Calculations on gaseous Mo(SiCl2F)F4 with ωB97X-D3(BJ) yield an electric dipole magnitude of 0.65 D.
With r2SCAN ΔSCF on r2SCAN+rVV10 geometries, we obtain for an N atom (bonded to H and 2 C, and to Ti of the surface) of intact adsorbed pyrrole on bare C54-TiSi2(001) (coverage 0.64 per nm²) (remark: its lab check passed, but had no case like this; the thin slab distorts; the surface is metastable, as it has a lower form) a N 1s core-level binding energy relative to E<sub>F</sub> (calibrated against one experimental peak) of 400.17 eV.
Calculations on a surface Ru atom (bonded to 9 Ru, and to O and C of the adsorbate; level with the adsorbate-free surface's top heavy atom; one of 3 alike) beside intact adsorbed tricarbonyl(2,3-dimethylbutadiene)ruthenium on bare Ru(0001) (coverage 0.99 per nm²) with r2SCAN ΔSCF on r2SCAN+rVV10 geometries (remark: its lab check passed, but had no case like this; at best metastable, as a reacted form is lower) yield a Ru 3d5/2 core-level binding energy relative to E<sub>F</sub> (calibrated against one experimental peak) of 279.94 eV, an E<sub>B</sub>(Ru 3d5/2) − E<sub>B</sub>(substrate Ru 3d5/2) of -0.05 eV, a Ru 3d5/2 BE shift from the substrate line (initial-state part only) of -0.06 eV and a final-state term of ΔE<sub>B</sub>(Ru 3d5/2) relative to the substrate peak of 0.01 eV.
With HSE06-D3//r2SCAN+rVV10, we obtain for 1,3-dimethylimidazol-2-ylidene adsorbed on amorphous SiO2 with 2.1 OSiMe3 and 2.1 OH per nm² (coverage 0.69 × 10¹⁴ cm⁻², molecular state) (remark: not checked against measurements; distant slab atoms move, so it may depend on the cell's size; one small patch, and a learned potential made the glass; the surface is metastable, as it has a lower form; at best metastable, as a reacted form is lower in r2SCAN+rVV10; a bond of the surface opens) an adsorption energy (negative if bound) of -0.70 eV.